Relaxed structures from a DFT study of these cases:
- an N vacancy with added H near the interface of HfO2 on GaN(0001)
- an N vacancy near the interface of HfO2 on GaN(0001)

They can include metastable forms and reference structures, such as a clean host or a free molecule. Learned potentials proposed many of the starting structures, and made any amorphous part.

A periodic cell (Ga75H5Hf36N74O73, charge -2), relaxed in r2SCAN:
263
Lattice="11.4785 0 0 -0.4415 11.47 0 0.3635 -0.1144 23.3649" pbc="T T T"
N 6.71 0.41 0.085
N 8.926 2.584 0.056
N 5.776 3.345 0.07
N 2.563 3.968 0.091
N 10.964 4.72 0.135
N 4.897 6.357 0.077
N 1.83 7.022 0.114
N 10.244 7.868 0.084
N 0.99 10.245 0.108
N 0.556 1.573 0.162
N 6.991 8.626 0.198
N 4.162 9.337 0.193
N 3.655 0.965 0.345
N 8.001 5.625 0.257
N 9.316 10.917 0.315
Ga 4.367 4.547 0.703
Ga 0.549 8.423 0.693
Ga 8.806 9.069 0.709
Ga 8.47 0.831 0.786
Ga 10.715 2.898 0.791
Ga 7.537 3.774 0.774
Ga 1.254 5.254 0.775
Ga 9.824 6.105 0.815
Ga 5.829 10.069 0.837
Ga 2.791 10.581 0.756
Ga 5.378 1.604 0.875
Ga 2.232 2.194 0.873
Ga 6.618 6.848 0.931
Ga 3.558 7.591 0.858
Ga -0.351 11.372 0.975
N 8.449 0.745 2.748
N 7.554 3.797 2.743
N 4.426 4.556 2.699
N 1.339 5.301 2.733
N 0.496 8.378 2.685
N 8.862 9.122 2.704
N 2.717 10.654 2.742
N 5.356 1.523 2.803
N 2.25 2.241 2.809
N 10.657 2.983 2.764
N 9.755 6.084 2.76
N 6.644 6.839 2.832
N 3.564 7.603 2.785
N 5.808 9.96 2.787
N -0.395 11.401 2.867
Ga 6.691 0.255 3.431
Ga 3.584 0.964 3.413
Ga 8.883 2.519 3.407
Ga 5.773 3.319 3.396
Ga 2.675 4.043 3.393
Ga 11.066 4.784 3.396
Ga 7.998 5.57 3.423
Ga 4.865 6.315 3.423
Ga 1.781 7.087 3.38
Ga 10.202 7.878 3.365
Ga 7.112 8.649 3.406
Ga 4.037 9.399 3.399
Ga 0.967 10.126 3.409
Ga 9.292 10.894 3.409
Ga 0.487 1.733 3.456
N 5.769 3.291 5.347
N 2.673 4.048 5.344
N 11.062 4.794 5.349
N 1.784 7.091 5.325
N 10.179 7.86 5.316
N 4.019 9.384 5.347
N 0.934 10.145 5.348
N 6.673 0.219 5.368
N 3.571 0.975 5.362
N 0.478 1.739 5.392
N 8.868 2.504 5.364
N 7.978 5.567 5.366
N 4.876 6.33 5.361
N 7.105 8.627 5.355
N 9.303 10.902 5.356
Ga 8.438 0.71 6.015
Ga 5.342 1.492 5.982
Ga 2.249 2.264 6.006
Ga 10.634 3.019 6.025
Ga 7.538 3.781 6.002
Ga 4.43 4.552 6.004
Ga 1.345 5.322 6.014
Ga 9.751 6.083 5.998
Ga 6.643 6.849 6.005
Ga 3.539 7.606 6.008
Ga 0.461 8.362 5.983
Ga 8.87 9.121 6.021
Ga 5.778 9.895 6.003
Ga 2.694 10.651 6.004
Ga 11.077 11.409 5.999
N 5.348 1.47 7.919
N 7.531 3.764 7.95
N 4.423 4.545 7.941
N 9.731 6.072 7.944
N 3.529 7.604 7.943
N 0.415 8.382 7.89
N 5.773 9.886 7.943
N 2.686 10.649 7.944
N 11.073 11.419 7.946
N 8.436 0.684 7.96
N 2.25 2.272 7.953
N 10.632 3.003 7.977
N 1.324 5.326 7.952
N 6.634 6.85 7.954
N 8.861 9.124 7.97
Ga 3.577 0.974 8.549
Ga 6.657 0.186 8.593
Ga 0.499 1.714 8.593
Ga 8.858 2.47 8.57
Ga 5.737 3.26 8.56
Ga 2.648 4.083 8.621
Ga 11.053 4.815 8.634
Ga 7.965 5.571 8.573
Ga 4.848 6.335 8.597
Ga 10.18 7.846 8.645
Ga 7.099 8.636 8.63
Ga 4.014 9.366 8.612
Ga 0.906 10.119 8.58
Ga 9.334 10.889 8.64
Ga 1.719 7.142 8.74
N 6.671 0.173 10.54
N 3.59 0.985 10.473
N 8.837 2.42 10.532
N 5.717 3.239 10.489
N 7.92 5.548 10.512
N 4.843 6.324 10.543
N 0.927 10.05 10.511
N 0.531 1.681 10.561
N 2.625 4.132 10.579
N 10.97 4.749 10.587
N 10.184 7.804 10.597
N 7.116 8.652 10.579
N 4.04 9.388 10.561
N 9.366 10.883 10.605
Ga 10.631 2.949 11.034
Ga 7.491 3.739 11.001
Ga 2.314 2.284 11.1
Ga 6.615 6.87 11.095
Ga 0.645 8.082 11.076
Ga 2.672 10.656 11.058
Ga 8.424 0.619 11.155
Ga 5.352 1.458 11.167
Ga 4.43 4.549 11.224
Ga 3.365 7.562 11.168
Ga 9.664 6.051 11.279
Ga 8.91 9.089 11.335
Ga 5.764 9.897 11.274
Ga 11.152 11.328 11.264
Ga 1.248 5.454 11.361
O 10.633 2.779 12.911
O 7.561 3.618 12.862
H 8.879 9.194 12.888
O 2.634 10.799 12.902
O 5.378 1.226 12.977
O 2.531 2.146 12.98
O 4.948 4.262 13.028
O 6.465 6.894 12.952
O 0.701 8.626 12.995
O 0.379 0.044 13.132
O 8.35 0.615 13.094
O 9.149 6.138 13.073
O 2.413 5.096 13.181
O 5.754 9.923 13.163
H 3.354 9.229 13.279
O 3.503 8.302 13.588
Hf 1.661 6.956 13.718
Hf 8.866 2.474 13.877
Hf 0.767 1.937 13.957
Hf 6.638 5.101 14.024
Hf 3.896 0.795 14.146
Hf 5.403 8.057 14.298
Hf 1.209 10.115 14.359
Hf 3.648 4.466 14.604
O 0.012 5.968 14.634
Hf 6.93 11.139 14.629
O 4.843 6.155 14.666
O 8.849 4.147 15.008
Hf 9.492 6.217 14.988
O 7.001 9.071 15.018
O 1.805 0.787 15.205
O 1.542 3.374 15.242
O 3.046 10.514 15.282
O 10.46 1.922 15.381
O 5.603 0.389 15.535
O 7.752 1.74 15.495
O 4.029 2.451 15.503
O 2.47 6.01 15.482
O 1.423 8.264 15.512
O 7.464 6.347 15.56
O 5.937 4.123 15.686
O 11.278 10.15 15.784
O 8.606 10.836 15.912
O 9.724 7.95 16.227
O 4.418 8.477 16.229
Hf 0.762 4.976 16.277
Hf 10.811 0.251 16.657
Hf 6.005 2.253 16.654
Hf 7.963 8.976 16.727
O 9.975 5.247 16.8
Hf 9.371 3.172 16.868
Hf 4.248 10.474 16.885
Hf 2.538 2.239 17.032
Hf 3.027 7.269 16.965
Hf 0.03 8.601 17.151
O 6.308 10.224 17.173
O 2.519 4.348 17.287
O 4.688 5.913 17.292
Hf 6.71 5.535 17.385
O 7.517 3.512 17.512
O 0.874 1.25 17.605
O 11.418 3.683 17.626
O 0.651 6.575 17.562
O 3.546 0.55 17.771
O 6.982 7.568 17.897
O 2.045 8.949 17.887
O 9.829 1.495 18.031
O 4.456 2.868 18.115
O 10.662 10.243 18.187
O 6.116 0.946 18.325
O 8.242 9.644 18.719
Hf 3.85 4.791 18.767
Hf 10.429 5.646 18.805
O 8.44 5.815 18.778
O 4.458 9.889 18.879
O 3.074 6.762 19.035
O 10.355 7.679 19.136
Hf 11.531 2.327 19.195
O 5.885 4.914 19.241
Hf 6.415 10.619 19.191
O 2.129 2.843 19.324
Hf 4.365 1.202 19.616
O 10.066 3.768 19.631
Hf 7.991 7.612 19.706
Hf 2.879 8.971 19.717
Hf 9.69 10.54 19.957
O 11.447 0.617 20.314
O 6.478 8.947 20.436
O 2.383 10.734 20.414
O 8.393 0.244 20.454
O 5.576 2.564 20.684
O 1.319 5.181 20.75
O 5.747 0.122 20.755
O 1.355 7.941 20.825
O 3.891 4.752 20.932
O 9.059 8.808 21.033
Hf 6.15 4.473 21.144
O 10.045 5.942 21.063
O 4.021 7.937 21.105
O 6.938 6.492 21.164
O 11.193 9.904 21.24
O 2.959 1.535 21.305
O 11.671 2.9 21.29
O 7.934 3.489 21.273
Hf 10.843 7.864 21.291
Hf 2.14 3.392 21.395
Hf 2.626 6.477 21.402
Hf 7.115 1.406 21.528
Hf 1.458 -0.018 21.628
Hf 9.985 3.98 21.658
Hf 5.805 8.038 22.033
H 8.256 5.75 22.632
H 3.991 0.958 22.692
H 9.775 10.808 22.668

A periodic cell (Ga75H5Hf36N74O73, charge -2), relaxed in r2SCAN:
263
Lattice="11.4785 0 0 -0.4415 11.47 0 0.3635 -0.1144 23.3649" pbc="T T T"
N 8.944 2.544 0.047
N 6.718 0.365 0.09
N 5.796 3.261 0.072
N 2.577 3.917 0.088
N 10.985 4.684 0.139
N 4.915 6.305 0.07
N 1.836 6.98 0.105
N 10.245 7.842 0.093
N 0.993 10.204 0.108
N 0.555 1.519 0.173
N 6.997 8.589 0.206
N 4.169 9.291 0.21
N 8.018 5.583 0.251
N 9.326 10.874 0.336
N 3.669 0.904 0.355
Ga 4.393 4.488 0.681
Ga 0.558 8.384 0.69
Ga 8.809 9.032 0.732
Ga 8.479 0.789 0.775
Ga 10.731 2.855 0.786
Ga 7.553 3.727 0.761
Ga 1.278 5.213 0.771
Ga 9.844 6.073 0.809
Ga 5.842 10.03 0.845
Ga 2.791 10.527 0.763
Ga 5.39 1.536 0.896
Ga 2.246 2.138 0.854
Ga 6.632 6.809 0.918
Ga 3.569 7.533 0.852
Ga -0.338 11.317 0.995
N 8.478 0.699 2.748
N 7.594 3.751 2.731
N 4.469 4.503 2.681
N 1.375 5.254 2.73
N 0.528 8.33 2.691
N 8.895 9.076 2.726
N 5.385 1.464 2.816
N 2.278 2.18 2.795
N 10.688 2.934 2.756
N 9.791 6.049 2.756
N 6.679 6.794 2.826
N 3.595 7.55 2.782
N 5.833 9.911 2.797
N 2.738 10.594 2.755
N -0.362 11.347 2.888
Ga 6.727 0.202 3.439
Ga 3.611 0.905 3.409
Ga 8.918 2.47 3.402
Ga 5.818 3.265 3.377
Ga 2.716 3.982 3.357
Ga 11.094 4.736 3.376
Ga 8.039 5.525 3.406
Ga 4.902 6.265 3.407
Ga 1.815 7.042 3.381
Ga 10.243 7.836 3.382
Ga 7.143 8.604 3.407
Ga 4.065 9.345 3.405
Ga 0.995 10.069 3.436
Ga 9.321 10.852 3.421
Ga 0.517 1.685 3.452
N 5.84 3.229 5.323
N 2.738 3.975 5.299
N 11.1 4.744 5.324
N 8.046 5.523 5.349
N 1.838 7.039 5.332
N 10.248 7.825 5.346
N 6.724 0.161 5.377
N 3.618 0.909 5.356
N 0.518 1.689 5.39
N 8.922 2.456 5.361
N 4.934 6.282 5.351
N 7.157 8.591 5.357
N 4.059 9.327 5.362
N 0.975 10.082 5.386
N 9.349 10.863 5.372
Ga 4.498 4.486 5.948
Ga 1.4 5.241 5.941
Ga 8.484 0.672 6.023
Ga 5.39 1.437 5.966
Ga 2.297 2.199 5.978
Ga 10.684 2.978 6.026
Ga 7.603 3.74 5.985
Ga 9.814 6.043 5.999
Ga 6.716 6.803 5.971
Ga 3.594 7.547 6.017
Ga 0.533 8.298 6.047
Ga 8.922 9.082 6.032
Ga 5.817 9.842 6.017
Ga 2.738 10.597 6.025
Ga 11.123 11.364 6.015
N 1.402 5.186 7.844
N 5.405 1.414 7.901
N 2.306 2.189 7.916
N 7.619 3.741 7.933
N 4.525 4.466 7.87
N 6.746 6.813 7.907
N 8.486 0.662 7.973
N 10.693 2.978 7.988
N 9.827 6.055 7.951
N 3.609 7.524 7.975
N 0.55 8.287 7.997
N 8.931 9.095 7.983
N 5.804 9.83 7.964
N 2.732 10.601 7.969
N 11.129 11.378 7.967
Ga 5.843 3.193 8.519
Ga 2.756 3.983 8.52
Ga 4.981 6.25 8.496
Ga 6.707 0.139 8.589
Ga 3.639 0.934 8.553
Ga 0.558 1.69 8.601
Ga 8.925 2.45 8.587
Ga 11.148 4.793 8.622
Ga 8.062 5.544 8.57
Ga 7.156 8.593 8.62
Ga 0.96 10.082 8.626
Ga 1.845 6.919 8.716
Ga 10.259 7.83 8.682
Ga 4.033 9.308 8.655
Ga 9.381 10.869 8.652
N 5.896 3.129 10.444
N 5.224 6.051 10.385
N 6.729 0.133 10.53
N 3.648 1.034 10.48
N 2.809 4.049 10.451
N 8.098 5.542 10.515
N 0.584 1.744 10.573
N 8.946 2.461 10.556
N 11.195 4.871 10.606
N 10.201 7.891 10.631
N 7.127 8.635 10.567
N 3.975 9.451 10.6
N 0.925 10.15 10.565
N 9.393 10.912 10.612
H 4.446 6.624 10.792
Ga 1.655 5.647 10.9
Ga 7.598 3.763 11.027
Ga 2.366 2.321 11.121
Ga 10.737 3.069 11.058
Ga 4.59 4.377 11.068
Ga 6.801 6.841 11.144
Ga 2.678 10.766 11.111
Ga 8.466 0.654 11.154
Ga 5.431 1.409 11.172
Ga 5.758 9.869 11.246
Ga 11.586 -0.038 11.284
Ga 9.808 6.098 11.285
Ga 0.502 8.371 11.36
Ga 8.886 9.14 11.351
Ga 3.148 7.839 11.532
O 10.594 2.878 12.919
O 7.485 3.738 12.904
O 4.773 4.232 12.926
O 2.018 5.396 12.879
H 8.759 9.275 12.896
O 2.466 11.13 12.896
O 5.423 1.252 12.995
O 2.491 2.484 13.026
O 9.241 6.278 13.044
O 6.352 6.952 12.952
O 8.326 0.665 13.072
O 5.653 9.953 13.107
O 0.314 0.166 13.152
O 0.303 8.828 13.264
O 3.163 8.318 13.542
Hf 8.803 2.546 13.867
Hf 1.396 7.171 13.851
Hf 0.674 1.996 13.979
Hf 6.351 5.157 14.039
Hf 3.911 0.904 14.185
Hf 3.211 4.459 14.22
Hf 5.073 8.126 14.198
Hf 1.237 10.26 14.391
O 4.608 6.114 14.533
Hf 6.838 11.166 14.553
O 11.37 6.057 14.718
O 8.967 4.17 15.025
Hf 9.365 6.26 14.985
O 6.729 9.11 15.026
O 1.875 0.919 15.182
O 1.445 3.503 15.191
O 3.096 10.581 15.236
O 10.44 1.907 15.362
O 2.335 5.992 15.415
O 7.733 1.809 15.483
O 3.978 2.601 15.452
O 7.365 6.382 15.522
O 5.587 0.463 15.561
O 1.383 8.325 15.594
O 6.018 4.18 15.763
O 11.324 10.271 15.849
O 8.502 10.824 15.845
O 9.641 8.026 16.225
O 4.286 8.478 16.187
Hf 0.644 5.034 16.331
Hf 10.667 0.259 16.676
Hf 5.982 2.313 16.669
Hf 7.806 8.974 16.663
Hf 9.328 3.212 16.873
O 9.882 5.327 16.865
Hf 4.212 10.499 16.895
Hf 2.508 2.282 16.998
Hf 2.921 7.25 16.952
Hf -0.056 8.659 17.178
O 6.23 10.246 17.215
O 4.623 5.933 17.264
O 2.363 4.399 17.382
Hf 6.659 5.538 17.382
O 0.808 1.298 17.531
O 7.507 3.519 17.578
O 11.319 3.7 17.633
O 0.603 6.636 17.582
O 3.514 0.596 17.724
O 6.914 7.571 17.881
O 1.983 8.967 17.913
O 9.772 1.513 18.05
O 4.419 2.927 18.074
O 10.585 10.276 18.213
O 6.061 0.989 18.341
Hf 3.793 4.835 18.749
O 8.174 9.664 18.698
Hf 10.359 5.654 18.86
O 8.377 5.83 18.851
O 4.393 9.926 18.891
O 3.037 6.802 19.033
Hf 11.516 2.314 19.181
O 5.839 4.956 19.224
O 10.275 7.696 19.159
Hf 6.353 10.662 19.219
O 2.169 2.708 19.32
Hf 4.295 1.273 19.594
O 10.054 3.753 19.668
Hf 7.937 7.66 19.676
Hf 2.833 8.988 19.719
Hf 9.606 10.559 19.977
O 11.384 0.625 20.312
O 6.418 8.981 20.445
O 2.29 10.743 20.39
O 8.326 0.268 20.464
O 1.35 5.132 20.641
O 5.527 2.614 20.664
O 5.672 0.174 20.768
O 1.291 7.934 20.83
O 3.881 4.776 20.93
O 8.993 8.826 21.046
Hf 6.132 4.519 21.111
O 10.079 5.923 21.101
O 3.981 7.934 21.119
O 6.915 6.521 21.153
O 0.22 2.889 21.295
O 7.906 3.505 21.284
Hf 10.784 7.886 21.3
O 11.124 9.925 21.267
O 2.95 1.514 21.359
Hf 2.163 3.377 21.386
Hf 2.577 6.479 21.367
Hf 7.045 1.446 21.547
Hf 1.405 -0.005 21.635
Hf 9.987 3.95 21.677
Hf 5.78 8.036 22.032
H 8.277 5.712 22.627
H 4.015 0.883 22.7
H 9.807 10.739 22.691

A periodic cell (Ga75H5Hf36N74O73, charge +3, net moment 1 μB), relaxed in r2SCAN:
263
Lattice="11.4785 0 0 -0.4415 11.47 0 0.3635 -0.1144 23.3649" pbc="T T T"
N 8.917 2.646 0.044
N 6.717 0.454 0.067
N 0.577 1.68 0.124
N 5.757 3.465 0.053
N 2.551 4.052 0.135
N 10.935 4.76 0.134
N 10.263 7.892 0.07
N 0.985 10.298 0.111
N 4.843 6.449 0.152
N 7.01 8.668 0.206
N 4.15 9.384 0.202
N 3.645 1.039 0.317
N 7.993 5.676 0.266
N 1.832 7.079 0.253
N 9.331 10.975 0.29
Ga 0.534 8.48 0.737
Ga 8.836 9.113 0.698
Ga 8.479 0.886 0.785
Ga 5.382 1.687 0.827
Ga 10.697 2.958 0.804
Ga 7.531 3.833 0.784
Ga 4.355 4.628 0.754
Ga 1.213 5.301 0.845
Ga 9.812 6.145 0.832
Ga 5.839 10.118 0.847
Ga 2.788 10.65 0.762
Ga 0.1 -0.002 0.949
Ga 2.232 2.26 0.906
Ga 6.63 6.893 0.967
Ga 3.545 7.673 0.976
N 8.45 0.795 2.743
N 4.42 4.609 2.741
N 0.489 8.432 2.731
N 8.87 9.17 2.707
N 5.357 1.578 2.77
N 2.249 2.294 2.834
N 10.652 3.033 2.783
N 7.55 3.843 2.754
N 1.325 5.348 2.798
N 9.752 6.132 2.787
N 5.807 10.007 2.795
N 2.715 10.709 2.753
N 0.05 -0.006 2.854
N 6.644 6.885 2.863
N 3.559 7.661 2.882
Ga 6.689 0.312 3.417
Ga 3.594 1.02 3.409
Ga 8.879 2.564 3.414
Ga 5.772 3.361 3.403
Ga 2.671 4.09 3.423
Ga 11.05 4.826 3.43
Ga 7.997 5.611 3.44
Ga 1.764 7.137 3.425
Ga 10.197 7.927 3.388
Ga 7.121 8.7 3.409
Ga 4.039 9.466 3.424
Ga 0.956 10.187 3.418
Ga 9.296 10.945 3.397
Ga 0.481 1.785 3.469
Ga 4.873 6.36 3.457
N 6.673 0.266 5.365
N 3.575 1.02 5.37
N 0.472 1.784 5.418
N 8.868 2.545 5.382
N 5.77 3.326 5.364
N 2.673 4.081 5.386
N 11.059 4.831 5.399
N 7.982 5.602 5.395
N 4.885 6.36 5.404
N 1.78 7.127 5.404
N 10.183 7.902 5.363
N 7.108 8.665 5.372
N 4.02 9.431 5.38
N 0.92 10.186 5.38
N 9.3 10.945 5.359
Ga 11.501 -0.011 6.002
Ga 8.436 0.752 6.009
Ga 5.347 1.53 5.988
Ga 2.247 2.291 6.012
Ga 10.623 3.054 6.045
Ga 7.538 3.814 6.012
Ga 4.437 4.577 6.016
Ga 1.343 5.333 6.021
Ga 9.746 6.122 6.013
Ga 6.655 6.885 6.014
Ga 3.564 7.645 5.988
Ga 0.452 8.411 6.007
Ga 8.866 9.172 6.024
Ga 5.791 9.946 5.99
Ga 2.688 10.703 5.988
N 5.352 1.5 7.941
N 5.779 9.921 7.942
N 2.674 10.685 7.939
N 11.495 -0.009 7.968
N 8.437 0.719 7.969
N 2.242 2.289 7.983
N 10.625 3.05 8.03
N 7.531 3.79 7.978
N 4.423 4.559 7.974
N 1.339 5.328 8.031
N 9.736 6.105 7.983
N 6.64 6.868 7.987
N 3.557 7.621 7.977
N 0.437 8.395 7.997
N 8.866 9.16 7.994
Ga 3.585 0.999 8.543
Ga 1.78 7.132 8.476
Ga 4.017 9.428 8.543
Ga 6.67 0.217 8.59
Ga 0.486 1.756 8.612
Ga 8.845 2.491 8.596
Ga 5.748 3.282 8.579
Ga 2.683 4.056 8.642
Ga 11.034 4.847 8.646
Ga 7.97 5.583 8.586
Ga 4.877 6.324 8.593
Ga 7.095 8.666 8.617
Ga 0.904 10.2 8.559
Ga 10.144 7.871 8.656
Ga 9.312 10.933 8.661
N 6.677 0.178 10.547
N 3.608 0.976 10.476
N 5.723 3.267 10.525
N 7.939 5.556 10.541
O 1.78 7.162 10.534
N 3.991 9.401 10.494
N 0.901 10.195 10.508
N 0.507 1.756 10.599
N 8.834 2.447 10.575
N 4.83 6.291 10.588
N 10.147 7.83 10.643
N 7.086 8.661 10.569
N 9.334 10.918 10.647
N 2.675 4.052 10.662
N 11.01 4.854 10.672
Ga 5.372 1.47 11.139
Ga 10.601 3.006 11.09
Ga 7.492 3.75 11.05
Ga 6.641 6.873 11.088
Ga 3.615 7.648 11.057
Ga 0.368 8.495 11.129
Ga 2.678 10.693 11.079
Ga 2.316 2.2 11.166
Ga 5.742 9.912 11.247
Ga 11.532 -0.024 11.274
Ga 8.396 0.645 11.254
Ga 4.462 4.495 11.342
Ga 1.316 5.271 11.254
Ga 9.611 6.086 11.379
Ga 8.826 9.143 11.364
O 5.432 1.264 12.943
O 7.462 3.605 12.91
O 6.492 6.854 12.928
H 8.848 9.17 12.914
O 2.691 10.622 12.924
O 2.486 1.836 13.011
O 10.522 2.788 12.952
O 3.39 7.91 13.007
O 0.643 8.588 12.972
H 3.217 8.902 13
O 0.375 0.026 13.147
O 5.519 9.763 13.073
O 8.302 0.577 13.226
O 4.652 4.311 13.192
O 9.108 6.083 13.189
Hf 1.465 7.004 13.924
Hf 0.663 1.993 13.992
Hf 8.778 2.441 13.968
Hf 3.991 0.784 14.069
Hf 6.729 5.154 14.082
Hf 5.402 8.089 14.204
Hf 1.129 10.199 14.333
O 1.583 3.646 14.636
O 11.472 5.894 14.585
O 5.054 6.171 14.759
O 7.046 8.975 14.944
Hf 7.112 11.087 14.962
O 8.678 4.131 15.108
Hf 3.953 4.428 15.142
Hf 9.505 6.055 15.121
O 2.569 5.966 15.261
O 10.35 1.889 15.362
O 1.493 8.265 15.405
O 2.833 10.697 15.353
O 5.616 0.314 15.549
O 1.344 0.914 15.536
O 3.961 2.281 15.585
O 7.797 1.664 15.709
O 5.943 4.012 15.712
O 7.535 6.369 15.709
O 11.275 10.001 15.793
O 4.288 8.462 15.997
O 8.723 10.673 16.043
Hf 0.844 4.72 16.19
O 9.774 7.742 16.383
Hf 11.042 0.218 16.69
Hf 7.895 8.661 16.734
Hf 5.963 2.109 16.8
O 10.244 4.931 16.805
Hf 4.207 10.375 16.837
Hf 2.995 7.15 16.936
Hf 9.323 2.989 17.002
O 2.662 4.143 16.986
O 6.345 10.141 17.041
O 4.557 5.655 17.131
Hf 2.456 2.012 17.174
O 0.357 3.077 17.238
Hf 0.075 8.53 17.236
O 0.86 6.454 17.311
Hf 6.617 5.436 17.446
O 7.469 3.451 17.615
O 3.612 0.415 17.838
O 2.11 8.867 17.837
O 6.725 7.475 17.982
O 1.048 0.839 18.06
O 9.909 1.355 18.052
O 4.402 2.719 18.21
O 10.692 10.144 18.188
O 6.196 0.833 18.366
O 8.487 5.934 18.609
Hf 10.417 5.715 18.742
O 8.245 9.422 18.669
Hf 3.723 4.626 18.822
O 4.52 9.74 18.794
O 3.098 6.645 18.933
O 10.886 7.645 19.097
Hf 6.46 10.473 19.126
Hf 11.568 2.231 19.215
O 5.775 4.862 19.242
O 2.029 3.202 19.32
O 10.137 3.749 19.281
Hf 4.385 0.969 19.724
Hf 2.933 8.832 19.711
Hf 7.815 7.519 19.819
Hf 9.731 10.406 19.922
O 8.417 0.076 20.378
O 11.359 0.57 20.448
O 2.537 10.651 20.439
O 6.491 8.912 20.515
O 5.584 2.394 20.743
O 5.81 -0.062 20.754
O 10.024 5.884 20.899
O 9.162 8.599 20.898
O 3.882 4.64 20.975
O 4.113 7.813 21.03
O 1.541 7.907 20.956
O 2.844 1.538 21.119
O 1.332 5.265 21.06
O 11.566 2.936 21.212
O 7.958 3.393 21.162
Hf 6.113 4.316 21.175
O 6.86 6.383 21.227
O 11.274 9.779 21.152
Hf 10.996 7.747 21.275
Hf 7.183 1.252 21.461
Hf 2.055 3.409 21.507
Hf 9.94 3.959 21.605
Hf 1.052 11.348 21.578
Hf 2.76 6.432 21.653
Hf 5.764 8.046 22.147
H 8.219 5.798 22.642
H 9.772 10.914 22.642
H 3.968 1.025 22.666
